Calculated properties

Formula  Space group  System  Theory  Remark  Result  experimental value
ReWMoO9  P2/m  -  LAK  doubtful: it includes the strain energy of another functional's geometry  ΔH_mix relative to W2MoO9 (Cmmm) and Re2MoO9 (Cmmm) -6.146 meV per atom  -
D03 Mn3Si  -  -  DFT (PBEsol)  doubtful  lattice constant a 5.566 Å; crystal density 7.431 g/cm^3; average distance from each atom to its closest neighbor 2.410 Å; mean bond length at the Si site for 8-fold coordination 2.410 Å  a = 5.722 Å (DO3), density 6.6 g/cm³ (cubic)
Sn3C2Ge  P3m1  (11-20) facet, 3.8 Å thick layer  DFT (PBEsol)  -  IP 4.82 eV  -
rock-salt SrO  Fm-3m  neutral H interstitial, 32-atom cell, O-rich  DFT (PBE)  -  E_f 2.29 eV  -